When scheelite-type barium molybdate (I41/a) is calculated with r2SCAN+U, the net magnetization is 0.00 μB/atom.
When Hf4N3Se2 (R-3m) is calculated with r2SCAN meta-GGA, the net magnetization is 0.00 μB/atom.
We ran r2SCAN meta-GGA on Ca3MgPd2Ag (Cmcm) and found that its net magnetization is 0.00 μB/atom.
We ran r2SCAN+rVV10 on B1 lithium hydride and found that its net magnetization is 0.00 μB/atom.
We ran r2SCAN meta-GGA on calcium metaniobate (Pnma) and found that its net magnetization is 0.00 μB/atom.
We ran r2SCAN meta-GGA on TiNb4MoSn2 (R3m) and found that its net magnetization is 0.13 μB/atom.
We ran r2SCAN meta-GGA on TlBaAg2Cu2Se4 (Cmm2) (remark: the magnetic order is undecided) and found that its net magnetization is 0.05 μB/atom.
When aluminum sulfide (I41/amd) is calculated with r2SCANh, the net magnetization is 0.00 μB/atom.
When KHTe (Pbca) is calculated with HSE06+D3, the net magnetization is 0.00 μB/atom.
We ran HSE06 hybrid DFT on Na2MgCd3Al2Te8 (P-4) and found that its net magnetization is 0.00 μB/atom.
We ran r2SCAN meta-GGA on Sc8Co7Rh (Pm-3m) and found that its net magnetization is 0.02 μB/atom.
When MgGa2SnAs4 (I-4) is calculated with r2SCAN+rVV10, the net magnetization is 0.00 μB/atom.
When Cd4Sb3As (P21) is calculated with r2SCAN+rVV10, the net magnetization is 0.00 μB/atom.
When Ta2Nb6B (Cmcm) is calculated with r2SCAN meta-GGA, the net magnetization is 0.00 μB/atom.
We ran r2SCAN meta-GGA on SrTa2Nb2O6 (P4/mmm) and found that its net magnetization is 0.00 μB/atom.
We ran r2SCAN+rVV10 on BaHg3Po4 (I-42m) and found that its net magnetization is 0.00 μB/atom.
We ran r2SCAN meta-GGA on Be8Si3 (Ibam) and found that its net magnetization is 0.00 μB/atom.
When CuPt2RhO6 (C2/m) is calculated with r2SCAN+U, the net magnetization is 0.00 μB/atom.
We ran r2SCAN+rVV10 on LiSn2S4 (Fd-3m) and found that its net magnetization is 0.00 μB/atom.
We ran r2SCAN meta-GGA on Ag5In12Sn (I422) and found that its net magnetization is 0.00 μB/atom.
We ran r2SCAN meta-GGA on PaNb3O6 (R-3) and found that its net magnetization is 0.00 μB/atom.
We ran r2SCAN meta-GGA on CsTiO(NO3)3 (P21) and found that its net magnetization is 0.00 μB/atom.
When Cu10Mn2S7 (Cc) is calculated with r2SCAN meta-GGA, the net magnetization is 0.00 μB/atom.
We ran r2SCAN+U on SrLaGd2Cu2TaO10 (P-1) and found that its net magnetization is 0.00 μB/atom.
When CuB2O4 (I-42d) is calculated with r2SCAN+U (remark: the magnetic order is undecided), the net magnetization is 0.10 μB/atom.
We ran r2SCAN+rVV10 on YRu2Si2 (I4/mmm) and found that its net magnetization is 0.00 μB/atom.
When Mo3Mn2GaN (Fd-3m) is calculated with revTPSS (remark: the magnetic order is undecided), the net magnetization is 0.49 μB/atom.
We ran HSE06 hybrid DFT on Ca3Hf2O7 (Cmc21) and found that its net magnetization is 0.00 μB/atom.
We ran r2SCAN+rVV10 on BiSiTe3 (R-3) and found that its net magnetization is 0.00 μB/atom.
When LaGeSbO6 (P312) is calculated with r2SCAN meta-GGA, the net magnetization is 0.00 μB/atom.
We ran HSE06 hybrid DFT on Na2MgNb4O8 (P2/m) and found that its net magnetization is 0.00 μB/atom.
We ran r2SCAN meta-GGA on Na3Sc2V3O12 garnet and found that its net magnetization is 0.00 μB/atom.